First-principles data

Calculations on Al1 Fe2 Mn1 in I4/mmm with PET-OMat-S (machine-learned potential) yield a volume of 11.5 Å³ per atom. With MACE-MPA-0 (machine-learned potential), we obtain for W2CrO9 in P-3m1 a volume of 13.9 Å³ per atom.